Computed values

1. NbWTi2C4 in R3m: GGA-PBEsol electronic DOS in a window of about ±0.2 eV centered on the Fermi energy 0.351 states/eV per atom, Hill-averaged shear modulus GH 206.1 GPa, isotropic Young's modulus in the Voigt–Reuss–Hill (VRH) scheme 505.7 GPa, elastic stiffness coefficient c11 576.6 GPa, elastic stiffness coefficient c12 155.7 GPa, elastic stiffness coefficient c13 195.2 GPa
2. Co5Ge in Amm2: HISS (remark: doubtful: the cell isn't fully relaxed) net magnetization 1.61 μB per atom
3. Y2ScInN4 in P4/mmm, +3% (001) biaxial strain: r²SCAN lattice parameter along the a axis 4.907 Å, unit cell dimension c 4.663 Å, mass per unit volume 5.820 g/cm^3, ⟨dNN⟩ 2.332 Å, shortest center-to-vertex distance in the In coordination polyhedron 2.332 Å, longest In bond length in the first coordination shell 2.454 Å
4. MgZnAsI in R-3m: r²SCAN0 computed bandgap energy 2.54 eV